| formula | space group | method | result |
|---|---|---|---|
| Ni4Sb2Y | #136 | r2SCAN meta-GGA | Y 4d orbital occupancy per atom 2.4; centroid of the occupied Y 4d PDOS (EF = 0) -2.91 eV; Ni 3d orbital occupancy per atom 9.0; centroid of the occupied Ni 3d PDOS (EF = 0) -1.78 eV; Sb 5s orbital occupancy per atom 1.5; centroid of the occupied Sb 5s PDOS (EF = 0) -10.63 eV |
| Fe4NbV | #216 | r2SCAN meta-GGA | Nb-4d N(EF) per eV per Nb atom 0.97; V-3d N(EF) per eV per V atom 1.32; Fe-3d N(EF) per eV per Fe atom 0.69 |